Ba3FeO5 [I4/mcm] was studied in DFT-PBE, where its magnetic moment per atom equals 0.00 Bohr magnetons per atom. Zn₂SiS₄ [I-4] was studied in r²SCAN+rVV10, where its magnetic moment per atom equals 0.00 Bohr magnetons per atom.